First-principles data

MnAlSi2 (P21/m) by r²SCAN (remark: the magnetic order is undecided) -> magnetic moment 0.00 μB per atom
Ge1 Mn3 Si2 Ti3 (Pnma, orthorhombic) by r²SCAN -> magnetic moment 0.00 μB per atom
ordered Ta0.5Nb0.5N (P-6m2, hexagonal) by r²SCAN -> crystallographic density D_x 11.58 g/cm^3, decomposition energy (negative if stable) 16 meV/atom, atomisation energy per atom 7.33 eV atom⁻¹, density of states at the Fermi level 0.04 per eV per atom
MnGaAl2As4 (I-42m) by r²SCAN -> V/N 23.1 Å^3/atom